Simulation summary

MACE-MPA-0 (machine-learned potential) run on W2Ta (#139) finished: volume = 17 Å³ per atom